{"formula": "orthorhombic Hf₂Ir₅Mn", "sg": "Amm2, #38", "xc": "rSCAN", "density of states within about 0.2 eV of the Fermi level [states/eV per atom]": 0.609, "spin polarisation near the Fermi level [%]": 9.32, "largest spin moment on one atom [μB]": 3.674}
{"formula": "CrRu3", "sg": "Pmmn", "xc": "LDA", "density of states within about 0.2 eV of the Fermi level [states/eV per atom]": 0.988}
{"formula": "CuSiS2Se", "sg": "C2/m", "xc": "EV93", "density of states within about 0.2 eV of the Fermi level [states/eV per atom]": 0.630}
{"formula": "orthorhombic TaRuCoAl", "sg": "Pmmm, #47", "xc": "HSE06", "density of states within about 0.2 eV of the Fermi level [states/eV per atom]": 0.303, "spin polarisation near the Fermi level [%]": 84.00, "largest spin moment on one atom [μB]": 1.520}